DFT results

Within DFT (PBEsol), MgZrZn (P4/nmm) (+2.4% biaxial strain in the (001) plane) is found to have a theoretical electronic band gap of 0.0 eV.